Calculations on InS [P6₃mc, no. 186] with MACE-MPA-0 (machine-learned potential) yield an energy relative to the Pnnm phase of 185.0 meV/atom.
With PBEsol, we obtain for Lu₄Ti₃O₁₂ [R3̄, no. 148] (-3% biaxial strain in (0001), no Poisson relaxation) an average electron effective mass of 1.53 m0.
With r2SCAN+rVV10, we obtain for ZnSnS₂ [P4/nmm, no. 129] (under 2 GPa) (remark: doubtful) a unit-cell parameter c of 7.870 angstrom.
Calculations on NiAuIn₂ [P2/m, no. 10] with PBE yield an atomic volume of 20.5 Å^3/atom.
Calculations on ordered PbHf₀.₅Zr₀.₅O₃ [P4mm, no. 99] (+1.6% biaxial strain in (110), no Poisson relaxation) with r2SCAN yield an E_strained − E_unstrained of 6.655 meV/atom and a mean in-plane stress σ∥ (positive = tensile) of 4.751 GPa.
Calculations on MgAl₂ [Cmcm, no. 63] with PBE yield a near-Fermi-level density of states (DOS, window half-width ≈ 0.4 eV) of 0.411 states/eV per atom and an energy relative to the ordered I4/mmm structure of -2.382 meV/atom.
Experiment gives NiSi2 (Fm-3m) a formation enthalpy of -94.2 kJ/mol (298 K). With r2SCAN, we obtain for fluorite-type NiSi₂ an enthalpy of formation of -0.35 eV atom⁻¹.
With PET-OMat-S (machine-learned potential), we obtain for LaIn₂N₃ [P3̄m1, no. 164] (remark: without LO-TO splitting) a highest optical phonon frequency at Γ of 497 cm^-1.
Experiment gives unstrained Fe0.25Ni0.75 (Pm-3m) an ordered moment of 3.1 μB (single crystal, for Fe, 300 K, atomically ordered, neutron scattering). Calculations on L12 FeNi₃ [Pm3̄m, no. 221] (+1.5% [001] uniaxial strain, lateral dimensions fixed) with WC yield a Fermi-level density of states of 0.770 states/eV per atom, a spin polarisation in the vicinity of the Fermi level of -60.99 % and a maximum site-projected spin moment of 2.859 μB.
Calculations on Ta2TiVO8 [Imm2] with revTPSS yield a near-Fermi-level density of states (DOS, window half-width ≈ 0.4 eV) of 0.336 states/eV per atom, a spin polarisation in the vicinity of the Fermi level of 79.79 % and a maximum site-projected spin moment of 2.021 μB.
With PET-OMAD-S (machine-learned potential), we obtain for HfMoS₅ [Pm, no. 6] a lowest zone-center optical phonon frequency (negative if imaginary) of -78.20 cm^-1.
Calculations on ZrVSi₂ [Pmc2₁, no. 26] with revTPSS yield a near-Fermi-level density of states (DOS, window half-width ≈ 0.2 eV) of 0.612 states/eV per atom.
Calculations on HfZrN2 [P4/mmm] (on the lattice of HfTiN2) with PBE yield a Debye temperature ΘD from the average sound velocity of 629.5 K.
With PBEsol, we obtain for ordered CuIn₀.₅Ga₀.₅O₂ [P3̄m1, no. 164] an enthalpy of formation of -1.22 eV atom⁻¹.
Calculations on ordered Ga₀.₅Al₀.₅N [P3m1, no. 156] with revPBE+D3(BJ) yield an atomic volume of 10.9 Å^3/atom.
Calculations on WSe₃ [P4/ncc, no. 130] (under biaxial strain of -2% in the (001) plane) with GFN1-xTB (tight binding) yield a calculated band gap of 0.48 eV.